{"compound": "CaPt2SnSb", "space_group": "P21/m", "method": "DFT-r2SCAN", "unscreened Drude plasma energy [eV]": 4.86, "minimum unscreened plasma energy over polarizations [eV]": 4.15, "position of the lowest plasmon resonance [eV]": 12.93, "plasmonic quality factor −ε1/ε2 at 633 nm": 0.40, "solar absorptance αs (opaque) [%]": 40, "light transmittance τv of a 10 nm layer [%]": 37}
{"compound": "PaTlGeO5", "space_group": "No. 15", "method": "DFT-r2SCAN", "energy separation between the two highest valence bands [eV]": 0.61}
{"compound": "Bi5SnLa6", "space_group": "No. 12", "method": "r²SCAN+rVV10", "dNN(La–Sn) [Å]": 3.29, "dNN(La–Bi) [Å]": 3.30}
{"compound": "CrGeOS", "space_group": "Amm2", "method": "r²SCAN+rVV10", "ΔHf [eV atom⁻¹]": -0.87}
{"compound": "Al2PuSi2", "space_group": "No. 74", "method": "DFT-r2SCAN", "ε2^inter(3 eV)": 22, "ε2^inter(5 eV)": 11}
{"compound": "Ga2PdBr6Cl2", "space_group": "No. 12", "method": "r²SCAN+rVV10", "effective hole mass 2° away from the [10−1] direction [m₀]": 4.6, "hole effective mass at 28° from the c* axis [m₀]": 11, "b-axis hole mass mh,b [m₀]": 18}
{"compound": "ZrAgNaSe3", "space_group": "No. 11", "method": "DFT-r2SCAN", "ΔHf [eV atom⁻¹]": -1.19}
{"compound": "Cu6YGe2", "space_group": "No. 123", "method": "DFT-r2SCAN", "Y 4d contribution to N(EF) in states per eV per Y atom": 0.72, "Cu 3d contribution to N(EF) in states per eV per Cu atom": 0.11, "Ge 4s contribution to N(EF) in states per eV per Ge atom": 0.056, "Ge 4p contribution to N(EF) in states per eV per Ge atom": 0.28}
{"compound": "La3P2Se", "space_group": "No. 71", "method": "r²SCAN+rVV10", "volume-normalised absorption cross-section of a small spherical particle in water over 400–700 nm [μm²/μm³]": 8.7, "volume-normalised absorption cross-section of a small spherical particle in water over 700–1350 nm [μm²/μm³]": 15}
{"compound": "C10H7ClO", "space_group": "No. 33", "method": "r²SCAN+rVV10 shifted to the HSE06 gap", "long-wavelength refractive index": 1.90, "high-frequency relative permittivity": 3.63, "refractive index at 589 nm": 1.99, "long-wavelength birefringence": 0.339, "Δn at 589 nm": 0.398, "constringence": 12}
{"compound": "Co7Na4O14", "space_group": "No. 174", "method": "r²SCAN+U", "atomic volume [Å^3/atom]": 10.5}
{"compound": "Pr4B4O11F2", "space_group": "No. 15", "method": "DFT-HSE06", "remark": "4f levels left out", "calculated smallest direct gap [eV]": 6.86}
{"compound": "Na3AlS3O12", "space_group": "No. 148", "method": "r²SCAN shifted to the HSE06 gap", "photon energy at which the direct absorption coefficient reaches 1 μm⁻¹ [eV]": 8.88, "calculated absorption onset relative to the band gap [eV]": 1.18, "photon energy at which the direct absorption coefficient reaches 10 μm⁻¹ [eV]": 9.75, "direct absorption coefficient at 589 nm [per μm]": 0.00, "ideal solar conversion efficiency of a 0.5 micron thick PV cell without phonon-assisted absorption [%]": 0.0}
{"compound": "Pt5NiV4", "space_group": "No. 123", "method": "DFT-r2SCAN", "remark": "metallic, and in good metals electrons carry most of the heat", "B/G ratio": 1.77, "speed of longitudinal sound waves [km s⁻¹]": 5.17, "shear-wave speed cs [km s⁻¹]": 2.93, "average elastic wave velocity vm [km s⁻¹]": 3.26, "Debye characteristic temperature [K]": 404, "κ_min [W/m-K]": 1.1}
{"compound": "Mg2NaRb2H7", "space_group": "No. 139", "method": "DFT-r2SCAN", "conduction-band density-of-states effective mass [m₀]": 2.3, "effective DOS Nc (T = 300 K) [per cm³]": 8.6e+19, "ΔE to next CB [eV]": 0.37, "hole mass [m₀]": 1.3, "density of states effective mass of holes [m₀]": 2.5, "effective density of states for holes at T = 300 K [per cm³]": 9.9e+19}
{"compound": "MgCo6As2P2", "space_group": "Amm2", "method": "DFT-r2SCAN", "incompressibility [GPa]": 179}
{"compound": "La2Rh2Ga", "space_group": "Cmce", "method": "DFT-r2SCAN", "reflectance (λ = 450 nm) [%]": 52, "reflectance (λ = 550 nm) [%]": 51, "reflectance (λ = 633 nm) [%]": 53, "reflectance (λ = 650 nm) [%]": 53}
{"compound": "Fr3VCl6·4H2O", "space_group": "No. 71", "method": "r²SCAN+U", "magnetic moment per atom [μ_B/atom]": 0.09}
{"compound": "InCr5Se8", "space_group": "C2/m", "method": "DFT-r2SCAN", "C46 [GPa]": 8.4}
{"compound": "InCrO4", "space_group": "Cmcm", "method": "r²SCAN+U", "C44 [GPa]": 49.4, "C55 [GPa]": 53.6, "C66 [GPa]": 32.2}
{"compound": "Al3PtCa3", "space_group": "No. 12", "method": "DFT-r2SCAN", "C46 [GPa]": 5.3}
{"compound": "TlPtS2O8", "space_group": "No. 12", "method": "DFT-r2SCAN", "separation of the two highest valence bands in the VBM spin channel [eV]": 0.05}
{"compound": "CuNi9Sc2", "space_group": "No. 123", "method": "DFT-r2SCAN", "Vzz(Sc) [×10²¹ V/m²]": -0.06, "quadrupole asymmetry parameter for scandium": 0.00, "unsigned quadrupole coupling constant (QCC) of Sc [MHz]": 0.317, "Sc NQR frequency ν_NQR (highest line) [MHz]": 0.068, "Vzz(Cu) [×10²¹ V/m²]": -0.23, "quadrupole asymmetry parameter for copper": 0.00}
{"compound": "PdSr4O6", "space_group": "No. 167", "method": "DFT-r2SCAN", "incompressibility [GPa]": 104}